crystal; space group; method; c13 [GPa]; c33 [GPa]; c44 [GPa]; Poisson's ratio ν_H in the Hill approximation; polycrystalline longitudinal elastic wave velocity v_l [km/s]; transverse elastic wave velocity in the polycrystal [km/s]
MgB2GeO6; R-3; r2SCAN; 75.11; 242.8; 78.98; 0.237; 8.816; 5.178